{"formula": "amorphous Ga-Zn oxide (Ga:Zn = 1:2)", "case": "48 Zn atoms, defect-free, quenched sample 7", "xc": "r²SCAN", "remark": "not checked against measurements; a learned potential made the glass", "standard deviation of the initial-state Zn 1s core-level shift across atoms [eV]": 0.31, "minimum initial-state Zn 1s binding energy shift relative to the mean [eV]": -0.78, "max. initial-state Zn 1s BE shift (vs. the mean of these Zn atoms) [eV]": 0.62}